HSE06@PBE run on Hf3SeS5, 2D sheet finished: theoretical smallest direct gap = 2.691 eV
DFT (PBE) run on FeIrP (space group Amm2), -2% biaxial strain in the (001) plane finished: theoretical band gap = 0.00 eV
DFT (r2SCAN) run on Cd3Sc (space group #225), P = 3 GPa finished: density of states within about 0.2 eV of the Fermi level = 0.351 states/eV per atom, mean Fermi velocity = 7.340 10⁵ m/s
PBE+U run on pyrophanite (manganese titanate), -3% (0001) biaxial strain finished: largest spin moment on one atom = 4.566 μB; vs measured: unstrained MnTiO3 (R-3): ordered moment 4.6 μB (for Mn, neutron diffraction)
DFT (r2SCAN) run on MnTh2N3 (space group #12) finished: theoretical band gap = 0.00 eV
DFT (PBEsol) run on MgV2O6 (space group C2/m), at 4 GPa finished: density = 3.898 g/cm³, mean distance to the nearest neighbour = 1.746 Å, shortest distance from V to its first shell of neighbours = 1.675 Å, longest distance from V to its first shell of neighbours = 2.112 Å, change in volume = -20.07 %
DFT (r2SCAN) run on rock-salt hafnium carbide (space group #225) finished: density of states within about 0.2 eV of the Fermi level = 0.119 states/eV per atom, Drude plasma energy (mean over directions) = 3.669 eV, resistivity times mean free path, ρλ (mean over directions) = 28.10 10⁻¹⁶ Ω m²
DFT (PBE) run on CrCoGe2 (space group #4) finished: lattice constant a = 4.741 Å, lattice constant b = 4.640 Å, lattice constant c = 4.757 Å, density = 8.131 g/cm³, mean distance to the nearest neighbour = 2.393 Å, β of the conventional cell = 90.53 °